{"formula": "tetragonal Mg₅Sc₄", "sg": "I4/mmm, #139", "xc": "WC+SOC", "density of states within about 0.4 eV of the Fermi level [states/eV per atom]": 1.023}
{"formula": "trigonal Ti₃ZnCN", "sg": "P-3m1, #164", "case": "neutral N-site vacancy, 48-atom simulation cell", "xc": "DFT (r2SCAN)", "density of states within about 0.4 eV of the Fermi level [states/eV per atom]": 0.473}
{"formula": "monoclinic HfTi₃Mo₄C₈", "sg": "P2/m, #10", "case": "neutral C-site vacancy (site 3 of 3), 32-atom simulation cell", "xc": "r²SCAN-L", "density of states within about 0.4 eV of the Fermi level [states/eV per atom]": 0.349}
{"formula": "tetragonal WPd₂", "sg": "I4/mmm, #139", "xc": "LAK", "density of states within about 0.4 eV of the Fermi level [states/eV per atom]": 0.669}
{"formula": "IrIn5", "sg": "I4/mcm", "case": "neutral B interstitial, 24-atom cell", "xc": "DFT (PBEsol)", "density of states within about 0.4 eV of the Fermi level [states/eV per atom]": 0.307}
{"formula": "TiNb2Pt", "sg": "P42/mmc", "xc": "DFT (PBEsol)", "density of states within about 0.4 eV of the Fermi level [states/eV per atom]": 0.880}
{"formula": "rhombohedral Ag₉PdCu₆", "sg": "R3m, #160", "case": "middle dopant pair", "xc": "DFT (r2SCAN)", "remark": "doubtful", "density of states within about 0.4 eV of the Fermi level [states/eV per atom]": 0.249}
{"formula": "MnNiCu2", "sg": "P4/mmm", "xc": "DFT (r2SCAN)", "density of states within about 0.4 eV of the Fermi level [states/eV per atom]": 0.300, "spin polarisation near the Fermi level [%]": -7.87, "largest spin moment on one atom [μB]": 3.925}
{"formula": "tetragonal Ca₂Pd₃AuAs₄", "sg": "P-4m2, #115", "case": "neutral As-site vacancy (site 3 of 3), 40-atom simulation cell", "xc": "hybrid DFT (HSE06)", "density of states within about 0.4 eV of the Fermi level [states/eV per atom]": 0.346}
{"formula": "orthorhombic Sc₆AlGaO₂", "sg": "Fmmm, #69", "xc": "WC", "density of states within about 0.4 eV of the Fermi level [states/eV per atom]": 0.592}
{"formula": "rhombohedral Ag₅In", "sg": "R3m, #160", "case": "Hg replacing In, 1 out of 4", "xc": "DFT (PBEsol)", "remark": "doubtful", "density of states within about 0.4 eV of the Fermi level [states/eV per atom]": 0.270}
{"formula": "orthorhombic Mg₅In₆Ga", "sg": "Immm, #71", "xc": "hybrid DFT (HSE06)", "density of states within about 0.4 eV of the Fermi level [states/eV per atom]": 0.347}
{"formula": "rhombohedral BaMgCu₂", "sg": "R-3m, #166", "case": "Ga replacing Mg, 1 out of 8", "xc": "DFT (PBEsol)", "density of states within about 0.4 eV of the Fermi level [states/eV per atom]": 0.535}
{"formula": "ScRh2Pt", "sg": "P4/mmm", "case": "Zr substituting for Sc, 1 in 8", "xc": "r²SCAN+SOC", "density of states within about 0.4 eV of the Fermi level [states/eV per atom]": 0.805}
{"formula": "Cu2SnTe3", "sg": "Cm", "case": "Pt substituting for Sn, 1 in 5", "xc": "DFT (r2SCAN)", "density of states within about 0.4 eV of the Fermi level [states/eV per atom]": 0.306}
{"formula": "tetragonal Y₂Ni₄CuP₃", "sg": "P-4m2, #115", "case": "neutral Y-site vacancy, 40-atom simulation cell", "xc": "DFT (r2SCAN)", "density of states within about 0.4 eV of the Fermi level [states/eV per atom]": 0.517}
{"formula": "triclinic IrTe2", "sg": "P-1", "case": "Sb substituting for Te (site 3 of 5), 1 in 30", "xc": "HSEsol", "density of states within about 0.4 eV of the Fermi level [states/eV per atom]": 0.332}
{"formula": "TaRhCu4", "sg": "F-43m", "xc": "BEEF-vdW", "density of states within about 0.4 eV of the Fermi level [states/eV per atom]": 0.395}
{"formula": "rhombohedral Sn₂Si₆C₇Ge", "sg": "R3m, #160", "case": "neutral Sn-site vacancy (site 1 of 2), 48-atom simulation cell", "xc": "DFT (PBEsol)", "density of states within about 0.4 eV of the Fermi level [states/eV per atom]": 0.169}
{"formula": "trigonal Nb₂Mo₂S₃Se₅", "sg": "P3m1, #156", "case": "Te replacing Se (site 2 of 5), 1 out of 15", "xc": "GFN1-xTB (tight binding)", "density of states within about 0.4 eV of the Fermi level [states/eV per atom]": 0.551}
{"formula": "monoclinic Ge₃BiGaTe₆", "sg": "Cm, #8", "xc": "r²SCAN+rVV10", "density of states within about 0.4 eV of the Fermi level [states/eV per atom]": 0.299}
{"formula": "tetragonal Y₄ScP₅", "sg": "I4/m, #87", "case": "neutral Li interstitial defect, 30-atom simulation cell", "xc": "DFT (PBEsol)", "density of states within about 0.4 eV of the Fermi level [states/eV per atom]": 0.137}
{"formula": "cubic K₂NbRuO₆", "sg": "Fm-3m, #225", "case": "neutral Nb-site vacancy, 40-atom simulation cell", "xc": "hybrid DFT (HSE06)", "remark": "doubtful: the cells may be in different spin or electronic states, so their differences needn't come from the stated change", "density of states within about 0.4 eV of the Fermi level [states/eV per atom]": 0.133}
{"formula": "tetragonal Y₂RhPd", "sg": "P4/mmm, #123", "xc": "r²SCAN+SOC", "density of states within about 0.4 eV of the Fermi level [states/eV per atom]": 0.537}
{"formula": "tetragonal PdNiGe", "sg": "P4/nmm, #129", "case": "Mn replacing Ni, 1 out of 8", "xc": "HISS", "density of states within about 0.4 eV of the Fermi level [states/eV per atom]": 0.230, "spin polarisation near the Fermi level [%]": -27.29, "net spin moment of the cell [μB]": 3.274, "largest spin moment on one atom [μB]": 4.066}
{"formula": "tetragonal Cr₄Al₁₃Si₄", "sg": "I-4m2, #119", "xc": "DFT (PBEsol)", "density of states within about 0.4 eV of the Fermi level [states/eV per atom]": 0.386, "spin polarisation near the Fermi level [%]": 2.67, "largest spin moment on one atom [μB]": 0.280}
{"formula": "tetragonal Ti₄TaN₄", "sg": "I4/m, #87", "xc": "SCAN+rVV10", "density of states within about 0.4 eV of the Fermi level [states/eV per atom]": 0.387}
{"formula": "trigonal Nb₆SnSe₈", "sg": "P-3, #147", "case": "Br replacing Se (6-fold site), 1 out of 16", "xc": "DFT (PBEsol)", "remark": "doubtful: the average over energy may be far from the value at the Fermi level itself, and can even change the other way", "density of states within about 0.4 eV of the Fermi level [states/eV per atom]": 0.362}
{"formula": "tetragonal CoPtNi₃Al₃", "sg": "P4mm, #99", "case": "neutral antisite Ni on the Co sublattice, 32-atom simulation cell", "xc": "DFT (PBEsol)", "density of states within about 0.4 eV of the Fermi level [states/eV per atom]": 0.721}
{"formula": "tetragonal VCr₂Mn₃", "sg": "P4/mmm, #123", "case": "neutral Mn-site vacancy (next to 4 Cr and 4 V), 24-atom simulation cell", "xc": "hybrid DFT (HSE06)", "remark": "doubtful: a missing or small moment may come from starting with too little spin, or none", "density of states within about 0.4 eV of the Fermi level [states/eV per atom]": 0.780}
{"formula": "rhombohedral YZrP₂", "sg": "R-3m, #166", "xc": "DFT-LDA", "density of states within about 0.4 eV of the Fermi level [states/eV per atom]": 0.372}
{"formula": "rhombohedral Pt₂PdSi₄", "sg": "R-3m, #166", "case": "Au replacing Pt, 1 out of 8", "xc": "HSE12s", "density of states within about 0.4 eV of the Fermi level [states/eV per atom]": 0.253}